Computed values

r2SCAN+U shifted to the HSE06 gap gives K3UI2Cl6 in C2/m a RI (long-wavelength limit) of 1.87, a high-frequency dielectric constant ε_∞ of 3.50, an optical constant n at 589 nm of 1.85, a zero-frequency electronic birefringence Δn(0) of 0.168, a Δn(589 nm) of 0.403 and a direct absorption edge (α = 1 μm⁻¹) of 1.70 eV.
r2SCAN+U shifted to the HSE06 gap gives monoclinic CoMoO6Sr2 in P21/c, #14 a RI (long-wavelength limit) of 2.31, a high-frequency dielectric constant ε_∞ of 5.33, an optical constant n at 589 nm of 2.47, a zero-frequency electronic birefringence Δn(0) of 0.004, a Δn(589 nm) of 0.008 and a direct absorption edge (α = 1 μm⁻¹) of 2.88 eV.